* thermal ALD of W on W(110) from W(C6H6)2, then HI, then H2, doses: 10 Pa for 2 s then 100 Pa for 10 s then 100 Pa for 10 s, with 5 s purges: a mean-field microkinetic model on RPBE//rev-vdW-DF2 (worse than guessing on published processes) (remark: this model missed its lab check; the model has no sink for the precursor's carbon, so any that stays limits growth; no growth of W; that may be false, as this functional puts deposition too far uphill) net W gain per ALD cycle at a substrate temperature of 100 °C 0.00 atoms/nm², net W gain per ALD cycle at a substrate temperature of 200 °C 0.00 atoms/nm², net W gain per ALD cycle at a substrate temperature of 300 °C 0.00 atoms/nm², net W gain per ALD cycle at a substrate temperature of 400 °C 0.0057 atoms/nm²